We ran HSE06 on F₅Hg₂Mo in C2/m and found that its sizes of the largest moments within atomic spheres (Mo) is 1.12 μB.